Computed values

Compound & Space group & Case & Method & Remark & Net magnetic moment [μB/atom] \\
\hline
(110) Ga$_5$FeRu$_4$ surface & P4/mmm, no. 123 & slab thickness = 8.4 Å & N12 & - & 0.21 \\
SmSF & P4/nmm, no. 129 & - & HSE06 & - & 1.67 \\
(010) CuPd$_3$Fe surface & Cmcm, no. 63 & slab thickness = 8.9 Å & r²SCAN+rVV10 & - & 0.89 \\
FeTa$_5$ & P4/mmm, no. 123 & - & BEEF-vdW & - & 0.07 \\
Co2PtNi4 & Imm2 & - & BEEF-vdW & - & 0.90 \\
rutile vanadium dioxide & P4$_2$/mnm, no. 136 & - & r²SCAN-L & - & 0.33 \\
(110) Cu$_3$NiCo surface & I4mm, no. 107 & slab thickness = 5.3 Å & HSE06 & doubtful: the cells may be in different spin or electronic states, so their differences needn't come from the stated change & 0.57 \\
CoMnNbHf & F$\bar{4}$3m, no. 216 & - & PBEsol+SOC & - & 0.26 \\
TbCuGe & P63mc & (11-20) surface, 4.2 Å film & PBEsol & - & 1.99 \\
WMoCr$_4$S$_4$Se$_8$ & Cm, no. 8 & - & TASK & - & 0.44 \\
(111) L12 Pt$_3$Cr surface & - & slab thickness = 8.9 Å & PBEsol & - & 0.64 \\
(11$\bar{2}$0) SnMnTl$_2$Cl$_6$ surface & R$\bar{3}$, no. 148 & slab thickness = 11.1 Å & HISS & not the ground state & 0.50 \\
(110) MoZrO$_4$ surface & I4$_1$/amd, no. 141 & slab thickness = 7.0 Å & HISS & - & 0.33 \\
Eu & P63/mmc & - & PBEsol & - & 7.52 \\
Au$_2$NpGe$_2$ & Fmmm, no. 69 & - & PBEsol+SOC & not the ground state & 0.73 \\
diiron silicide (Fe$_2$Si) & P$\bar{6}$2m, no. 189 & (10$\bar{1}$0) surface plane, slab thickness = 5.6 Å & PBEsol & - & 1.37 \\